DFT results

When Al3In2BN6 in P1 is calculated with PBE+D3(BJ) (remark: doubtful: it includes the strain energy of another functional's geometry), the enthalpy of mixing ΔH_mix from the Cm end members AlInN2 and AlBN2 is 37.95 meV per atom.